Simulation summary

Crystal  Symmetry  Case  Functional  Result
Mo2GaAlGe2  C2, no. 5  slab: large  RPBE  hydrogen adsorption energy calculated with the RPBE functional -0.39 eV; nitrogen adsorption energy calculated with the RPBE functional -0.66 eV; difference in energy of adsorption (H minus N) at the GGA-RPBE level 0.27 eV
Ti5Re4Hg3  P4/mmm, no. 123  -  r2SCAN+rVV10  total magnetic moment per atom 0.00 μ_B/atom